Compound; Space group; System; Method; Remark; Base-10 logarithm of the number of vacancies per host atom needed to bind half of the nitrogen atoms at 100 °C; Base-10 logarithm of the number of vacancies per host atom needed to bind half of the nitrogen atoms at 400 °C; Base-10 logarithm of the number of vacancies per host atom needed to bind half of the nitrogen atoms at 800 °C
WC; P6̄m2; N bound to the W vacancy; PBEsol on rescaled r2SCAN geometries; not checked against measurements; -64.0; -36.0; -23.0